Calculated properties

In2AsPSe6Te2 (P1) was studied in GGA-PBEsol, where its lowest optical phonon at the zone centre (negative if imaginary) equals 26.71 cm⁻¹.